Simulation summary

According to r2SCAN+rVV10, the band of the O-H stretch of hydrogen-bonded OH bonded to Si (3 modes per cell) at the reacting site after the step O-H* + HfCl4 → O-HfCl3* + HCl on α-quartz SiO2(0001) surface with 9.7 geminal silanols/nm² (1.4 nm² cell) (remark: such values missed their lab check in r2SCAN+rVV10; the product may have lower forms) has an ω_harm (lowest mode of the band) of 3345 1/cm and a ν̃_harm of the band's highest-wavenumber component of 3365 1/cm. At the r2SCAN+rVV10 level, the band of the C-H stretch of CH bonded to two C and Hf (5 modes per cell) at the reacting site after the step HfCp(NMe2)3 → Hf(C5H5)(NMe2)2* + NMe2* on clean Si(100)-p(2×2) with buckled dimers (1.2 nm² cell) (remark: the product may have lower forms) shows an ω_harm (lowest mode of the band) of 3148 1/cm and a ν̃_harm of the band's highest-wavenumber component of 3225 1/cm. At the r2SCAN+rVV10 level, the band of the antisymmetric N-H stretch of weakly hydrogen-bonded NH2 bonded to Si (2 modes per cell) at the reacting site after the step N-MoF5* + NH3 → N-MoF4(NH2)* + HF (earlier: MoF6 binds at N-H and loses F as HF; one surface proton had also moved) on β-Si3N4(0001) with surface densities of 6.0 nm⁻² for NH2 and 6.0 nm⁻² for NH (1.5 nm² cell) (remark: such values missed their lab check in r2SCAN+rVV10; the product may have lower forms) shows an ω_harm (lowest mode of the band) of 3592 1/cm, a ν̃_harm of the band's highest-wavenumber component of 3617 1/cm, a harmonic vibrational wavenumber for light polarised along the surface normal of 3610 1/cm and an IR frequency in the harmonic approximation, with the E-field along the surface of 3601 1/cm. According to r2SCAN+rVV10, the band of the rock of CH3 bonded to Si (the highest in wavenumber of 4 such; 3 modes per cell) at the reacting site after the step SiMe3Cl → SiMe3* + Cl* on adsorbate-free (0001) surface of the α polymorph of Al2O3 (1.4 nm² cell) (remark: such values missed their lab check in r2SCAN+rVV10; other bonds also changed, which the equation doesn't show; the product may have lower forms) has an ω_harm (lowest mode of the band) of 849 1/cm and a ν̃_harm of the band's highest-wavenumber component of 868 1/cm. At the r2SCAN+rVV10 level, the band of the rock of CH3 bonded to C (the 3rd highest in wavenumber of 4 such; 2 modes per cell) at the reacting site after the step ZnEt2 → ZnEt* + Et* on clean Ru(0001) (1.0 nm² cell) (remark: such values missed their lab check in r2SCAN+rVV10; the product may have lower forms) shows an ω_harm (lowest mode of the band) of 990 1/cm and a ν̃_harm of the band's highest-wavenumber component of 996 1/cm. At the r2SCAN+rVV10 level, the band of the rock of CH3 bonded to two Rh (2 modes per cell) at the reacting site after the step OMe* → O* + CH3* (earlier: OMe is adsorbed alone) on clean Rh(111) (1.0 nm² cell) (remark: such values missed their lab check in r2SCAN+rVV10; the product may have lower forms) shows an ω_harm (lowest mode of the band) of 638 1/cm and a ν̃_harm of the band's highest-wavenumber component of 670 1/cm. According to r2SCAN+rVV10, the band of the antisymmetric C-H stretch of CH3 bonded to C (2 modes per cell) at the reacting site after the step Ru(EtCp)2 → C14H17Ru* + H* (Ru(EtCp)2 dissociates at a C-H bond of an ethyl's CH3) on O/Ir(111) at θ = 1/4 ML, fcc hollow sites, (2×2) (1.0 nm² cell) (remark: such values missed their lab check in r2SCAN+rVV10; the product may have lower forms) has an ω_harm (lowest mode of the band) of 3081 1/cm and a ν̃_harm of the band's highest-wavenumber component of 3102 1/cm. According to r2SCAN+rVV10, the band of the umbrella of CH3 bonded to C (mixed with the wag of CH2 bonded to C and O; 3 modes per cell) at the reacting site after the step O-H* + Si(OEt)4 → O-Si(OEt)3* + EtOH on InGaZnO4 (amorphous, surface OH: 6.9 nm⁻²) (1.2 nm² cell) (remark: such values missed their lab check in r2SCAN+rVV10; one small patch, and a learned potential made the glass; the product may have lower forms) has an ω_harm (lowest mode of the band) of 1377 1/cm and a ν̃_harm of the band's highest-wavenumber component of 1400 1/cm. At the r2SCAN+rVV10 level, the band of the bend of OH bonded to two Hf (the 3rd highest in wavenumber of 3 such; 3 modes per cell) at the reacting site before the step O-H* + O-HfCl3* → (O)2HfCl2* + HCl (earlier: HfCl4 binds at O-H and loses Cl as HCl; one surface proton had also moved) on HfO2(001) (monoclinic, hydroxylated, 7.6 bridging OH/nm²) (1.1 nm² cell) (remark: such values missed their lab check in r2SCAN+rVV10) shows an ω_harm (lowest mode of the band) of 750 1/cm and a ν̃_harm of the band's highest-wavenumber component of 761 1/cm.